Computed values

gas-phase dissociation MoCp(CO)3⁻ → Mo(CO)3 + Cp⁻ by ωB97M-V//ωB97X-D3(BJ) (remark: not checked against measurements; may be wrong, to judge by measurements) => dissociation energy D_0 4.59 eV
CHNH2 on the mixed cobalt/silicon-terminated CoSi2 (110) surface by rev-vdW-DF2 (remark: this method missed its lab check) => formation energy relative to CH4(g), NH3(g) and H2(g) 0.77 eV
dissociative ionization of gas-phase TeO2F by electron impact to give TeO2⁺ + F + 2e⁻ by r2SCAN-D4//ωB97X-D3(BJ) (remark: not checked against measurements) => reaction threshold energy from thermochemistry at 0 K 13.27 eV
two-atom system of uncharged Cd and Cs in free space, different orbitals for different spins, lowest state found by scalar-relativistic r2SCAN => excess of α over β electrons at an interatomic distance of 0.9 Å 1, excess of α over β electrons at an interatomic distance of 1 Å 1, excess of α over β electrons at an interatomic distance of 1.1 Å 1, excess of α over β electrons at an interatomic distance of 1.2 Å 1, excess of α over β electrons at an interatomic distance of 1.3 Å 1, excess of α over β electrons at an interatomic distance of 1.4 Å 1
α-cristobalite SiO2(101) with 4.9 single silanols per nm², reaction O-Hf(C5H5)(NMe2)2* → O-Hf(C5H5)(NMeCH2)* + HNMe2 (hydrogen transfer between ligands; following O-H* + HfCp(NMe2)3 → O-Hf(C5H5)(NMe2)2* + HNMe2; the grafted Hf is bonded to one O of the surface), 1.63 nm² cell by r2SCAN+rVV10 (remark: not checked against measurements) => activation energy 1.53 eV, reverse reaction barrier relative to the adsorbed product state 0.79 eV
hydroxylated (-111) face of monoclinic-phase HfO2 bearing 2.3 terminal and 2.3 bridging OH groups per square nanometer, C atom (in C4H10Al; bonded to 3 H and C; one of 2 alike) of the adsorbed product of the step O-H* + AlEt3 → O-AlEt2* + C2H6, adsorption density 0.76 nm⁻² by HSE06 ΔSCF on r2SCAN+rVV10 geometries (remark: not checked against measurements; the product may have lower forms) => C 1s BE shift from gas-phase Et3Al (reference atom: C bonded to 3 H and C) -0.79 eV
Ge in place of one Ir atom 0.8 Å below the Si-terminated IrSi(011) surface, axes b < a < c, Ge relaxes off the site by r2SCAN+rVV10 on rescaled rev-vdW-DF2 geometries (remark: the same calculation in rev-vdW-DF2 missed its lab check on pure metals; metastable, as the impurity lies lower away from the site; reference state: a whole plane shifted sideways, so it may depend on the slab's size) => segregation energy relative to the equivalent site 3.5 Å below the surface (negative if this site is favored) -1.01 eV
interstitial C near the SiO2/4H-SiC interfaces on both polar faces, 2.4 Å into the 4H-SiC from interface 2, the C face, (000-1), of 4H-SiC against SiO2, bonded to 2 C at charge +2, bonded to 2 C + 2 Si at charge -2, Fermi level at the VBM of 4H-SiC, against graphite by DFT-HSE06 (remark: one site in one model; not checked against measurements) => ΔHf (q = +2) 0.83 eV, ΔHf (q = +1) 1.95 eV, ΔHf (q = 0) 3.30 eV, ΔHf (q = -1) 6.13 eV, ΔHf (q = -2) 9.40 eV
reaction CHCCHCCCHCHO* + O* → CHCCHCCCHCO* + OH* on the Ru(10-11) surface by rev-vdW-DF2 (remark: this method missed its lab check; a lower path, on which other bonds change too, may exist; the barrier may be far too high, as the path may not begin at the reactant's lowest pose) => activation energy relative to the separately adsorbed reactants 1.71 eV
α-AlF3(01-12) at its fivefold site, reaction Al* + F* + HCl(g) → AlCl* + HF(g) at a top Al atom (originally bonded to 5 F), 1.92 nm² cell by ωB97M-V//r2SCAN+rVV10 (remark: not checked against measurements; a state may be metastable) => reaction energy for uptake of the ligand 0.96 eV
gaseous GeCl3(NiPr2), name: trichloro(diisopropylamino)germane by PBE0-D3(BJ)//ωB97X-D3(BJ) (remark: not checked against measurements) => vertical ionization energy 8.43 eV, adiabatic ionization energy (AIE) 7.93 eV, electron affinity E(optimized neutral) − E(optimized anion) 1.37 eV, E(neutral) − E(anion) at the anion's equilibrium geometry 2.99 eV
hexagonal LuOs2 in P6_3/mmc, J ⟂ [11-20] within the (0001) surface plane, single crystal, Fuchs-Sondheimer-type diffuse surfaces with p = 0 by r2SCAN + a Boltzmann size-effect model (remark: not checked against measurements; its bulk resistivity comes from a calculation that missed its lab check; the mean free path is too short for Boltzmann transport to be reliable) => thin-film resistivity at 295 K and 5 nm thickness 130 micro-ohm cm, thin-film resistivity at 295 K and 10 nm thickness 123 micro-ohm cm, thin-film resistivity at 295 K and 20 nm thickness 120 micro-ohm cm
gaseous VBr3, name: vanadium tribromide by ωB97M-V//ωB97X-D3(BJ) (remark: not checked against measurements) => vertical EA 2.85 eV, electron affinity E(optimized neutral) − E(optimized anion) 3.33 eV, E(neutral) − E(anion) at the anion's equilibrium geometry 3.76 eV
gaseous Hf(MeCp)Me⁺, doublet, cation of: methyl(methylcyclopentadienyl)hafnium by ωB97X-D3(BJ) => zero-point energy 3.996 eV
amorphous oxide of In and Ga in the atomic ratio 1:1, O atom (neighbours Ga at 1.83 Å (which has 4 O), In at 2.14 Å (4 O), In at 2.17 Å (6 O); 2.18 Å from the defect) at an O vacancy (charge +2; the missing O was bonded to 1 In and 2 Ga; nearest metals Ga at 2.3 Å, Ga at 2.3 Å, Ga at 2.6 Å, Ga at 2.8 Å and In at 3.1 Å) by DFT-r2SCAN (remark: not checked against measurements; a learned potential made the glass; without the cell's charged background, about 0.2 eV higher per unit of positive charge; with the core hole its sign may differ) => initial-state O 1s core-level binding energy shift relative to the O average in the defect-free film 0.52 eV, change in the atom's initial-state O 1s binding energy on introducing the defect 0.51 eV
an O vacancy in amorphous In-Ga-Zn oxide (In:Ga:Zn = 2:3:1), mean over 3 sites with 2 Ga + 1 Zn around the O site, Fermi level at the conduction band minimum, against ½O2 by DFT-HSE06 (remark: a learned potential made the glass; not checked against measurements; some of its traps are shallow in r2SCAN, and may ionise in a larger cell) => charged-state formation energy (q = 0) 3.73 eV
gas-phase dissociative electron attachment e⁻ + 4-CF3C6H4NH2 → C6H6N⁻ (SMILES Nc1cc[c]cc1) + CF3, parent molecule: 4-(trifluoromethyl)aniline by ωB97M-V//ωB97X-D3(BJ) (remark: not checked against measurements) => reaction threshold energy from thermochemistry at 0 K 3.92 eV
gas-phase silyl group transfer between SiH3N(CH3)2 and SiH2Cl2 producing SiH3SiHCl2 and HN(CH3)2 by ωB97X-D3(BJ) => Si-Si distance (new bond in the first product) 2.32 Å, Si-Si Mayer bond order (new bond in the first product) 0.93, net atomic charge on the first product's reaction-site Si from Hirshfeld population analysis 0.21 e, d(H–N) of the new bond in the second product 1.01 angstrom, Mayer bond order of the new H-N bond in the second product 0.98
third transition state in the aqueous cleavage of the Si-H bond of Si(OH)F2-H by OH⁻, 3 further explicit waters, etchant at 1 mol/L, associative path; at this point: 2 H transfers by ωB97M-V/SMD//B3LYP-D4 => IAO charge on the central Si atom 2.03 e, IAO partial charge of the leaving hydrogen atom -0.40 e
Al_5 cluster on α-Al2O3(0001) hydroxylated with 15.3 bridging OH per nm², no chemical reaction with the support by DFT-PBEsol (remark: the same calculation in r2SCAN+rVV10 missed its lab check; may include a change of the surface itself; rests on an intact structure that is metastable against reacting with the surface) => energy of the heaped or upright form less the flat-lying form -1.05 eV
hexagonal La2O3, Si at the La position paired with a H interstitial (Si_La–H_i), ground-state structure at each charge state q by DD-r2SCAN (remark: not checked against measurements) => (2+/0) defect level above the top of the valence band 3.97 eV, pressure coefficient of ε(+2/0) − EV -9 meV/GPa, pressure coefficient of the energy separation from the (+2/0) level up to the CBM 12 meV/GPa
gas-phase dissociation GaCl3(OMe2) → GaCl2(OMe2) + Cl by ωB97M-V//ωB97X-D3(BJ) (remark: not checked against measurements) => BDE(0 K) 4.43 eV
orthorhombic Rh3Sn5Y2 in Cmc2_1, at the r2SCAN equilibrium geometry, lattice constants ordered a < c < b by r2SCAN with spin–orbit coupling + Boltzmann transport with a constant mean free path (remark: not checked against measurements) => orbital contribution to the transverse MR ratio (3-axis avg., B·λ = 100 T·nm) 4.1 %, orbital contribution to the transverse MR ratio (3-axis avg., B·λ = 1000 T·nm) 85 %, orbital LMR at B × MFP = 100 T nm (mean of three axes) 1.3 %, orbital LMR at B × MFP = 1000 T nm (mean of three axes) 21 %
ordinary Si–Si bond in the vicinity of the Si(001)/SiO2 interface, 1.6 Å inside Si, measured from interface 2, 1 O + 3 Si bonded by DFT-r2SCAN (remark: one site in one model; shallow levels aren't counted) => stable charge state throughout the Si band gap 0.00 e
In-Ga-Zn oxide (amorphous, 2:1:1 metal atomic ratio), O atom (neighbours Ga at 1.83 Å (which has 4 O), Zn at 1.92 Å (4 O), In at 2.17 Å (5 O), In at 2.63 Å (6 O); 2.9 Å from the defect) at an O vacancy (charge +2; the missing O was bonded to 2 In and 1 Ga; nearest metals In at 2.3 Å, Ga at 2.4 Å, In at 2.4 Å, In at 2.7 Å and Ga at 3.5 Å) by r2SCAN ΔSCF (remark: not checked against measurements; a learned potential made the glass; includes a lasting rearrangement of the glass; without the cell's charged background, about 0.2 eV higher per unit of positive charge) => O 1s core-level shift (CLS) from the mean O binding energy in the pristine film 0.54 eV
gaseous Si(CF3)F2, name: difluoro(trifluoromethyl)silicon by ωB97M-V//ωB97X-D3(BJ) => positive-ion energy change on relaxing from the neutral's geometry -1.26 eV, anion relaxation energy (E_relaxed − E_neutral geometry) -0.81 eV
InGaZnO4 (amorphous, low density, 4.75 g/cm³), In atom (with a share of the trapped electrons; neighbours O at 2.16, 2.16, 2.32 and 2.52 Å; nearest metal Ga at 2.70 Å; 1.8 Å from the defect) at an O vacancy (charge 0; the missing O was bonded to 2 In and 1 Ga; nearest metals Ga at 1.6 Å, In at 1.8 Å, In at 2.4 Å, Ga at 3.4 Å and In at 3.6 Å) by HSE06 on r2SCAN geometries (remark: such values missed their lab check, which had only other elements; a learned potential made the glass) => ¹¹⁵In NQCC (C_Q) 245 MHz, quadrupole asymmetry parameter η 0.38
interstitial C at the coincidence interface of C54 TiSi2(001) with two sheets of graphene, one solute atom per 0.59 nm², matched at 1:4 surface cells, rotated by 0.1°, graphene strained by -2.8% and -3.4%, with a the shortest axis and c the longest by rev-vdW-DF2 (remark: the same calculation in r2SCAN missed its lab check; an idealized interface, with no sites tried inside the graphene) => Rice-Wang strengthening energy η per solute atom (η < 0 for embrittlement, solute on the graphene side after separation) 5.79 eV
rhombohedral C5Ti8 in R-3m, r2SCAN-optimized geometry by DFT-r2SCAN => ballistic conductance per unit area across the (0001) plane 0.214 ×10¹⁵ S/m², ballistic conductance per unit area across the (10-10) plane 0.235 ×10¹⁵ S/m², ballistic conductance per unit area across the (11-20) plane 0.228 ×10¹⁵ S/m², ballistic conductance per unit area across the (10-11) plane 0.236 ×10¹⁵ S/m²
a 2-atom Au cluster on Pt(111), unreacted with the surface by RPBE (remark: the same calculation in r2SCAN+rVV10 missed its lab check) => energy of the heaped or upright form less the flat-lying form 0.91 eV
the reaction SiCl2* → SiCl* + Cl* on Si/Ti-terminated Ti5Si3(0001) by harmonic transition-state theory on RPBE//rev-vdW-DF2 (remark: the program warned about an electronic state; its magnetic state may differ from rev-vdW-DF2's; the barrier may be too low, as DFT didn't follow the whole path; the saddle is mainly another motion than the bond's breaking) => log10(kf/s⁻¹) at 200 °C 8.3, log10(kf/s⁻¹) at 300 °C 9.1, log10(kf/s⁻¹) at 400 °C 9.7
interfacial H in the Rh(111)/N-TaN(0001) coincidence interface (N-terminated TaN, WC structure type), A = 1.00 nm² per solute, coincidence lattice of 16:13 surface meshes, azimuthal rotation 13.9°, TaN strained by 1.5% and 1.5% by DFT-r2SCAN (remark: not checked against measurements; an idealized interface, with no sites tried inside the TaN; the host has moments that may be an artifact; the fracture surfaces are metastable) => free-surface segregation energy from an interstitial site in bulk Rh (negative if bound), solute on the TaN fracture surface -1.51 eV